According to PBE+D3(BJ), SnO [Pmn2<sub>1</sub>, #31] has a structural energy difference relative to the Cmc21 form of -37.30 meV atom⁻¹.